Compound, Space group, Functional, Enthalpy of formation [eV/atom]
Ba2InS3Br, "Amm2, #38", r²SCAN+rVV10, -1.89
MnNiCuSb, "F-43m, #216", DFT-r2SCAN, -0.04